{"formula": "gas-phase formation of NbHCl4 and SiH3SiH2Cl from NbCl5 and Si2H6 via ligand exchange", "xc": "transition-state theory with Eckart tunneling on PW6B95-D3(BJ)//ωB97X-D3(BJ)", "remark": "not checked against measurements", "log10 of the rate constant in cm³ molecule⁻¹ s⁻¹ (100 °C, high-pressure limit)": -23.2, "log10 of the rate constant in cm³ molecule⁻¹ s⁻¹ (200 °C, high-pressure limit)": -21.3, "log10 of the rate constant in cm³ molecule⁻¹ s⁻¹ (300 °C, high-pressure limit)": -20.1, "log10 of the rate constant in cm³ molecule⁻¹ s⁻¹ (400 °C, high-pressure limit)": -19.2}
{"formula": "gaseous TiCl3", "xc": "ωB97M-V//ωB97X-D3(BJ)", "ground-state spin multiplicity": 2}
{"formula": "amorphous 3:1:2 indium-gallium-zinc oxide", "case": "Ga atom (neighbours O at 1.81, 1.87, 1.87 and 1.91 Å; nearest metal Zn at 2.99 Å), melt-quench model no. 7, without defects", "xc": "r2SCAN", "remark": "not checked against measurements; a learned potential made the glass", "initial-state Ga 1s binding-energy shift (relative to its element's mean in the defect-free film) [eV]": 0.31}
{"formula": "Cu_3 cluster on α-cristobalite SiO2(101) with 4.9 single silanols per nm²", "case": "putative global minimum, unreacted with the surface", "xc": "PBEsol", "remark": "the same calculation in r2SCAN+rVV10 missed its lab check; may include a change of the surface itself", "binding energy per atom against isolated adatoms (positive if bound) [eV]": 1.25, "energy to detach one atom as an isolated adatom [eV]": 1.25, "energy per atom relative to the bulk metal [eV]": 2.22, "binding energy per atom against free atoms (positive if bound) [eV]": 1.86}
{"formula": "Ga vacancy near the interface of Al2O3 on GaN(0001)", "case": "d = 4.2 Å from interface 2 into GaN, (000-1) N-face of GaN abutting Al2O3, NN: 4 N", "xc": "r2SCAN", "remark": "one site in one model; one charge is only metastable; the defect moves or rebonds away from this site; includes a wider rearrangement of the stack; not converged with the cell's size; an unsure charge correction; the same calculation in HSE06 missed its lab check", "transition level above valence band of GaN (+4/+3) [eV]": -0.32}
{"formula": "a-InGaZnO4 obtained at a quenching rate of 270 K ps⁻¹", "case": "Ga atom (bonded to 4 O; 3.81 Å from the defect) at an O vacancy holding one H (charge +1; as H on metal; the missing O was bonded to 2 In and 2 Ga; nearest metals Ga at 1.8 Å, In at 2.1 Å, Ga at 2.3 Å, In at 2.5 Å and In at 3.6 Å)", "xc": "LAK on r2SCAN geometries", "remark": "such values missed their lab check; a learned potential made the glass", "quadrupole coupling C_Q of ⁷¹Ga [MHz]": 19.1}
{"formula": "breakdown of Ir(PF3)3 already adsorbed on iridium (111) into Ir(PF3)2* and PF3*", "xc": "optB88-vdW//rev-vdW-DF2", "remark": "this method puts whole depositions too far uphill", "reaction energy (each species adsorbed separately) [eV]": -0.25}
{"formula": "amorphous 2:2:1 indium-gallium-zinc oxide", "case": "O atom (bonded to 3 In; to 3 In and 1 Zn without the defect; 3.31 Å from the defect) at interstitial H (charge -1; as a hydroxyl; nearest metals Zn at 2.5 Å, In at 2.7 Å, Zn at 2.7 Å, In at 3.0 Å and Ga at 3.1 Å)", "xc": "r2SCAN", "remark": "such values missed their lab check; a learned potential made the glass; metals trap two of the electrons, and in HSE06 such forms are almost never as stable as charge +1", "quadrupole coupling C_Q of ¹⁷O [MHz]": 4.80, "field-gradient asymmetry η": 0.68}
{"formula": "Si(100)-(2×1), with one NH2 and one H on each dimer, and every NH2 on the same side of the row", "case": "band of the bend of NH bonded to two Si (the higher in wavenumber of 2 such; one mode per cell) at the reacting site after the step N-H* + SiMe3(NMe2) → N-SiMe3* + HNMe2, 1.2 nm² cell", "xc": "PBEsol", "remark": "not checked against measurements; the product may have lower forms; rough, from few k-points", "infrared intensity (per cell, summed over both in-plane directions) [km/mol]": 49}
{"formula": "Si0.5Ge0.5(100)-(2×1) slab with one H adsorbed on each atom of the surface dimers", "case": "SiH2Cl2 adsorbed, surface cell area 1.22 nm²", "xc": "optB88-vdW//r2SCAN+rVV10", "remark": "not checked against measurements; one random arrangement of the alloy", "molecular adsorption energy (negative if bound) [eV]": -0.39}
{"formula": "reaction Ta((CH3)3CN)(N(CH3)2)(NH2)* → Ta((CH3)3CN)(N(CH3)2)(NH)* + H* on N-terminated ε-TaN(10-11)", "xc": "harmonic transition-state theory on rev-vdW-DF2", "remark": "this method missed its lab check on barriers", "log10 of the forward rate constant in s⁻¹ (200 °C)": 5.3, "log10 of the forward rate constant in s⁻¹ (300 °C)": 6.7, "log10 of the forward rate constant in s⁻¹ (400 °C)": 7.7, "log10 of the backward rate constant in s⁻¹ (300 °C, per site at unit coverages)": -3.7}
{"formula": "the intermediate in the aqueous cleavage of the Si-O bond of Si(CH=CH2)(OH)2-OSiH3 (a cluster model of a low-k film or a silane's monolayer) by water", "case": "3 further explicit waters, in pure water, associative path; at this point: adduct", "xc": "B3LYP-D4/C-PCM", "Si-O distance (bond to the leaving group) [Å]": 1.762}
{"formula": "gas-phase DEA reaction RhCl(CO)3 + e⁻ → Rh(CO)3 + Cl⁻", "xc": "r2SCAN-D4//ωB97X-D3(BJ)", "remark": "not checked against measurements", "thermochemical threshold energy at 0 K [eV]": 0.07}
{"formula": "intermetallic Au3Cd", "sg": "Pm-3m", "case": "r2SCAN lattice parameters and atomic positions", "xc": "LAK + Boltzmann transport with a constant mean free path", "remark": "the same calculation in r2SCAN missed its lab check", "apparent carrier density from the size of the mean Hall coefficient at 295 K [×10²² cm⁻³]": 11.9, "Hall mobility at 295 K per nm of mean free path [cm²/(V s)]": 0.608}
{"formula": "amorphous Al2O3 surface with an OH density of 7.2 nm⁻²", "case": "reaction [C5H9O2]* + MoO2Cl2 → Cl* + [C5H9O2]MoO2Cl* at a full inhibitor layer of pivalic acid (bound by tBuCOOH + OH* → C5H9O2* + H2O; 3.6 per nm²), surface cell area 1.11 nm²", "xc": "r2SCAN+rVV10", "remark": "not checked against measurements; one patch of a glass that a learned potential made; the slab has a lower form", "reaction energy (from the separated reactants to the adsorbed products) [eV]": 0.73}
{"formula": "Si(001)/Si2N2O system", "case": "Si dangling bond (backed by three Si, a centre of the Pb family) near the interface, 0.8 Å into the Si from interface 1, total charge -1, reaction: Si-H + H in a bond of the channel → bare Si + H2", "xc": "r2SCAN", "remark": "one path at one site in one model; the bonds that change differ from those named; the same calculation in HSE06 missed its lab check", "forward barrier [eV]": 1.03, "reverse barrier [eV]": 0.23, "reaction energy (final less initial state) [eV]": 0.80}
{"formula": "CH3 adspecies on the Si termination of tetragonal WSi2(112)", "xc": "optB88-vdW//rev-vdW-DF2", "remark": "the same calculation in rev-vdW-DF2 missed its lab check on binding energies", "harmonic free energy of adsorption at 10 Pa (200 °C) [eV]": -1.63, "harmonic free energy of adsorption at 10 Pa (300 °C) [eV]": -1.40, "harmonic free energy of adsorption at 10 Pa (400 °C) [eV]": -1.17}
{"formula": "interstitial H in the Al2O3/Si(001) interface region", "case": "6.4 Å into the amorphous Al2O3 from interface 2, the lower (001) face of Si against Al2O3, bonded to 1 O at charge +1, bonded to 2 Al at charge -1", "xc": "HSE06", "remark": "one site in one model", "net spin moment (charge state -1) [μB]": 0.00, "length of the H atom's shortest bond, to Al (charge state -1) [Å]": 1.715, "intrinsic atomic orbital (IAO) charge of the H atom (charge state -1) [e]": -0.25}
{"formula": "elementary step *SiHN(C(CH3)(NCH3))(CH3) → *SiN(C(CH3)(NCH3))(CH3) + *H over NiSi2(111) (Si-terminated)", "xc": "rev-vdW-DF2", "Si-H distance in the transition state (breaking bond) [Å]": 1.96, "magnitude of the transition state's imaginary frequency (rigid slab) [cm-1]": 794, "net Bader charge on the adsorbate in the transition state [e]": -0.39, "zero-point correction to the forward barrier [eV]": -0.08}
{"formula": "Ti(OiPr)4 adsorbed on hydroxylated monoclinic ZrO2(-111), with 4.5 bridging OH per nm²", "case": "coverage 0.56 × 10¹⁴ cm⁻², molecular state", "xc": "ωB97M-V//r2SCAN+rVV10", "remark": "not checked against measurements; a bond of the surface opens", "adsorption energy (negative if bound) [eV]": -3.37}
{"formula": "elementary step CH3Cl* + * → CH3* + Cl* on NbSi2(10-12) with Si termination", "xc": "rev-vdW-DF2", "remark": "not checked against measurements", "reaction energy (each species adsorbed separately) [eV]": -1.97}
{"formula": "Pt(111) (clean surface)", "case": "Hf atom (in Cl3Hf; bonded to 3 Cl, and to 3 Pt of the surface) of the adsorbed product of the step HfCl4 → HfCl3* + Cl*, adsorbed at a surface density of 0.94 × 10¹⁴ per cm²", "xc": "r2SCAN ΔSCF on r2SCAN+rVV10 geometries", "remark": "its lab check passed, but had no case like this; the program warned about the relaxation's electronic state; its calibration, in a metal, may not carry over; the product may have lower forms; less sure for a transition metal in a compound", "core-level Hf 4f7/2 binding energy (from the Fermi level, calibrated to one measured line) [eV]": 15.62}
{"formula": "clean (0001) surface of β-Si3N4", "case": "Si atom (in C3H8Si; bonded to 3 C, and to N of the surface) of reacted SiMe3Cl (split into C3H8Si (on N and Si), H (on N) and Cl (on Si)), adsorbed at a surface density of 0.67 × 10¹⁴ per cm²", "xc": "r2SCAN ΔSCF on r2SCAN+rVV10 geometries", "remark": "not checked against measurements; the surface is metastable, as it has a lower form; other products may be lower", "core-level Si 2p3/2 binding-energy shift (relative to Si bonded to 3 C and Cl in gaseous SiMe3Cl) [eV]": -0.79, "initial-state part of the Si 2p3/2 shift (relative to Si bonded to 3 C and Cl in gaseous SiMe3Cl) [eV]": 0.47, "final-state (screening) part of the Si 2p3/2 shift (relative to Si bonded to 3 C and Cl in gaseous SiMe3Cl) [eV]": -1.26}
{"formula": "gas-phase reaction Si(CH3)3(N(CH3)2) + SiH3NHSiH3 → Si(CH3)3(N(SiH3)2) + HN(CH3)2", "case": "second reactant: a molecular model of an imide bridge; surface modeled: silicon nitride", "xc": "ωB97X-D3(BJ)", "Si-N distance (reacting bond in the first reactant) [Å]": 1.74, "Si-N Mayer bond order (reacting bond in the first reactant)": 1.07, "Hirshfeld charge on the Si in the first reactant [e]": 0.41, "H-N distance (reacting bond in the second reactant) [Å]": 1.01, "H-N Mayer bond order (reacting bond in the second reactant)": 0.91}
{"formula": "substitutional N at the O site in a-InGaZnO with In:Ga:Zn = 1:4:1", "case": "fourfold oxygen site, bonds before substitution 1.85, 1.90 and 2.13 Å to Ga and 2.20 Å to Zn, εF at the CBM, ½N2 and ½O2 as references", "xc": "HSE06 (relaxed in HSE06)", "remark": "a learned potential made the glass; not checked against measurements, and a related check on crystals missed; one site in one model", "formation energy (charge 0) [eV]": 4.72, "formation energy (charge -1) [eV]": 3.57}
{"formula": "dangling bond on an As atom bonded to three Ga, near the HfO2–GaAs(110) interface", "case": "1.2 Å into the GaAs from interface 2, the lower (110) face of GaAs against HfO2, total charge +1, reaction: among the atoms of As-H + H on an anion, a step that breaks As-H and O-H and forms As-H and As-H", "xc": "r2SCAN", "remark": "one path at one site in one model; not checked against measurements", "energy of the initial state relative to the neutral dangling bond alone, H2 in the gas and a hole at the valence edge of GaAs [eV]": -0.29}
{"formula": "sinoite (disilicon dinitride oxide)", "case": "boron at the silicon position (B_Si), charge 0, spin 1/2, about C1 symmetry, nucleus: O with 1 B at 1.45 Å and 1 Si at 1.62 Å, 2.45 Å from the atom with the most spin", "xc": "r2SCAN on HSE06 geometries", "remark": "in a test radical the isotropic part was over 25% off the all-electron value", "isotropic ¹⁷O hyperfine coupling a [MHz]": -17.5, "axial ¹⁷O hyperfine coupling b (A∥ = a + 2b) [MHz]": -9.31}
{"formula": "amorphous 1:1:2 indium-gallium-zinc oxide", "case": "interstitial H (charge 0; as H on metal; nearest metals Zn at 1.8 Å, Zn at 1.8 Å, Ga at 2.5 Å, Zn at 2.9 Å and Zn at 3.0 Å)", "xc": "LAK on r2SCAN geometries", "remark": "not checked against measurements; a learned potential made the glass; the structure isn't a minimum in HSE06; this form is never the stable one in HSE06", "standard deviation of the whole ESR pattern from In, Ga and H hyperfine splittings [mT]": 13.8, "standard deviation of the whole ESR pattern from In, Ga and H hyperfine splittings (without the nucleus that adds most) [mT]": 2.8, "participation ratio of the spin (as a share of a cell of about 160 atoms)": 0.052}
{"formula": "ferroelectric orthorhombic hafnium dioxide", "case": "lutetium at the hafnium position (Lu_Hf), overall spin moment 1 μB when the defect charge is 0, 0 μB when it is -1", "xc": "HISS", "remark": "the same atoms are lower as another defect; the carrier changes its orbital on the way; such barriers missed their lab check, and real ones can be far lower", "Marcus capture barrier (hole capture at charge -1) [eV]": 0.02}
{"formula": "MoOCl4_ads + AlH3_ads → AlH3Cl_ads + MoOCl3_ads over Mo(110)", "xc": "harmonic transition-state theory on RPBE//rev-vdW-DF2", "remark": "the barrier may be far too high, as the path may not begin at the reactant's lowest pose; only an estimate, as no saddle converged", "log10 of the forward rate constant in s⁻¹ (200 °C, per site at unit coverages)": 3.1, "log10 of the forward rate constant in s⁻¹ (300 °C, per site at unit coverages)": 4.7, "log10 of the forward rate constant in s⁻¹ (400 °C, per site at unit coverages)": 5.7}
{"formula": "RuO3 adsorbed on CO-precovered Ru(0001) with 7.9 CO per nm²", "case": "supercell area of 1.02 nm²", "xc": "rev-vdW-DF2", "remark": "this method missed its lab check on clean surfaces", "adsorption energy (negative if bound) [eV]": -3.98, "change in adsorption energy from the clean surface (positive if weaker) [eV]": 0.95}
{"formula": "reaction Ti(N(CH3)2)3(Cp)* → Ti(N(CH3)2)2(Cp)* + N(CH3)2* on Si-terminated C49-TiSi2(021) (axes a < c < b)", "xc": "harmonic transition-state theory on r2SCAN+rVV10//rev-vdW-DF2", "remark": "the same calculation in rev-vdW-DF2 missed its lab check on barriers", "log10 of the forward rate constant in s⁻¹ (200 °C)": 3.8, "log10 of the forward rate constant in s⁻¹ (300 °C)": 5.0, "log10 of the forward rate constant in s⁻¹ (400 °C)": 5.8, "log10 of the backward rate constant in s⁻¹ (300 °C, per site at unit coverages)": -8.2, "log10 of the reaction probability per collision from the gas (300 °C)": -4.3}